monoclinic zirconium oxide (P21/c), Ca_{Zr}-Hf_{Zr} complex, charge -2, atom: Ca with 7 O at 2.21 to 2.41 Å, part of the defect; r2SCAN ΔSCF (remark: such values missed their lab check, which had only other elements); Ca 2p XPS chemical shift vs. Ca on the Zr site (q = -2) 0.02 eV; initial-state contribution to the Ca 2p core-level shift relative to substitutional Ca on the Zr site in charge state -2 0.02 eV; final-state relaxation contribution to the Ca 2p BE shift (reference: Ca on the Zr sublattice at charge -2) 0.00 eV